DFT results

Ruddlesden-Popper Sr2SnO4 (I4/mmm), Sb replacing Sn (Sb_Sn), defect formation energy minimized over growth conditions
functional: r²SCAN with HSE06 band edges
E_form at the VBM (q = +1): -2.99 eV
E_form at the VBM (q = -1): 5.26 eV